At the PBEsol level, the band of the Si-Si stretch of Si bonded to two Cl and two Si (mixed with the motion of the slab's own bonds; the lower in wavenumber of 2 such; one mode per cell) at the reacting site after the step SiCl2(g) → SiCl2* (at the two atoms of one dimer (bare Si and bare Si)) on clean Si(001)-(2×1) surface (cell area 2.4 nm²) (remark: the product may have lower forms; less sure, as it couples to atoms that were held) shows a harmonic frequency of 424 cm-1.

According to r²SCAN+rVV10, the band of the rock of CH3 bonded to Si (the lower in wavenumber of 2 such; one mode per cell) at the reacting site after the step O-H* + SiMe2(NMe2)2 → O-SiMe2(NMe2)* + HNMe2 on α-cristobalite SiO₂(101) with a single-silanol density of 4.9 nm⁻² (cell area 1.6 nm²) (remark: such values missed their lab check in r2SCAN+rVV10; the product may have lower forms) has a harmonic frequency of 741 cm-1 and a harmonic wavenumber after deuteration (H → D) of 577 cm-1.